[r²SCAN] interstitial Cr in a-SiCN:H with 39 at.% H, defect charge +3, energetically preferred site of each cell, arithmetic mean over cells (remark: the glass is a bond-switching model): Bader charge of Cr = 1.54 e, total magnetic moment = 3 Bohr magnetons
[RPBE//rev-vdW-DF2] Mo(CH2CHCH2)Cp(CO)2 adsorbed on Mo(321) precovered with 10.8 H per nm², supercell area of 1.67 nm² (remark: the same calculation in rev-vdW-DF2 missed its lab check on clean surfaces; an adsorbate's ring lies on the surface, and has nearly left its metal; an adsorbed state may be short-lived): weakening of adsorption relative to the clean surface (positive if weaker) = 3.09 eV
[RPBE + defect scattering theory] Rh₂Si (Pnma), complex of a Rh-site vacancy and the N interstitial, Rh vacancy at Wyckoff 4c, nearest Si neighbor at 2.47 Å (remark: not checked against measurements): Δρ_0,avg/c in the dilute limit = 52.8 μΩ cm per at.%
[DD-PBE0 on HSE06 geometries] zinc-blende SiGe (F4̄3m), complex of a Si-site vacancy and a Sn-on-Ge substitution, an ordered alloy, charge -1, spin 1/2, about Cs symmetry, nucleus: Si with 3 Ge at 2.39 to 2.45 Å and 1 Sn at 2.73 Å, 4.25 Å from the atom with the most spin (remark: sensitive to the k-mesh; rough, as it's sensitive to the k-mesh; the isotropic part lacks core polarization): isotropic HFCC of ²⁹Si = 24.2 MHz, anisotropic ²⁹Si hyperfine constant b (A∥ = a + 2b) = 2.13 MHz
[HSE] monoclinic Ga₂O₃, complex of the H interstitial and a Zn-on-Ga substitution, charge +1, spin 1/2, on the Ga site with 4 O at a mean 1.84 Å, about C1 symmetry, nucleus: Ga with 6 O at 1.92 to 2.06 Å, 2.04 Å from the atom with the most spin (remark: the isotropic part lacks core polarization): smallest-magnitude principal value of the ⁶⁹Ga hyperfine tensor = -46.1 MHz, intermediate-magnitude principal value of the ⁶⁹Ga hyperfine tensor = -46.4 MHz, ⁶⁹Ga principal hyperfine coupling constant (largest in magnitude) = -46.8 MHz
[r2SCAN+rVV10//rev-vdW-DF2] cyclo[CCHCHCHCHCH](a) → cyclo[CCCHCHCHCH](a) + H(a) step on a Mo₅Si₃(110) slab with Si termination (remark: the same calculation in rev-vdW-DF2 missed its lab check): barrier height from the adsorbed reactant to the transition state = 0.80 eV
[LAK on r2SCAN geometries] amorphous In-Ga-Zn oxide (In:Ga:Zn = 2:1:2), O atom (bonded to 2 In, 1 Ga and 1 Zn; 3.69 Å from the defect) at interstitial H (charge +1; as a hydroxyl; nearest metals Zn at 2.5 Å, Zn at 2.6 Å, In at 2.8 Å, In at 2.8 Å and In at 3.2 Å) (remark: such values missed their lab check; a learned potential made the glass; includes a lasting rearrangement of the glass; the sign means little, as η is near 1): C_Q (e²qQ/h) of ¹⁷O = 2.00 MHz
[GGA-PBEsol] InGaZnO₄ (amorphous, surface OH: 6.9 nm⁻²), band of the umbrella of CH3 bonded to Al (2 modes per cell) at the reacting site after the step O-H* + AlMe3 → O-AlMe2* + CH4, 1.2 nm² surface cell (remark: such values missed their lab check in r2SCAN+rVV10; one small patch, and a learned potential made the glass; the product may have lower forms): intensity-weighted mean harmonic frequency = 1135 1/cm